DFT results

## NbNi₁₄Zn in P4/mmm, #123, neutral hydrogen at an interstitial site (Hᵢ), 32-atom supercell, referenced to the pure elements
MACE-MPA-0 (machine-learned potential) results
formation enthalpy: -0.21 eV

## NaSr2Ta3O9 in P-3m1, neutral Na-on-Sr antisite, 30-atom cell, from the pure elements
HSE06 results
remark: doubtful: it includes the strain energy of another functional's geometry
formation enthalpy: 0.89 eV

## BaSrMgPd in R3m, neutral H interstitial, 28-atom cell, from the pure elements
revTPSS results
remark: doubtful: it includes the strain energy of another functional's geometry
formation enthalpy: -0.55 eV

## GaB₄P₄Sb in I4̄, #82, neutral vacant phosphorus site (Va_P), 30-atom supercell, referenced to the pure elements
HSE06 results
remark: doubtful: it includes the strain energy of another functional's geometry
formation enthalpy: 4.92 eV